Computed values

At the r²SCAN+rVV10 level, tetragonal UOTe (P4/nmm, tetragonal) shows a maximum local magnetic moment of 1.77 μ_B, a magnetization of 0.39 T, a magnitude of the spin polarisation of the Fermi-level density of states of 59 % and a ferromagnetic stabilization energy relative to the lowest competing magnetic order of 5 meV per magnetic atom. In experiments on UOTe (P4/nmm), the ordered moment is 2.1 μB (for U, neutron diffraction).
At the r²SCAN+rVV10 level, tetragonal Cu2MnGa (P4/nmm, tetragonal) shows a maximum local magnetic moment of 3.75 μ_B, a magnetization of 0.00 T, a magnitude of the spin polarisation of the Fermi-level density of states of 0.0 % and a ferromagnetic stabilization energy relative to the lowest competing magnetic order of -10 meV per magnetic atom.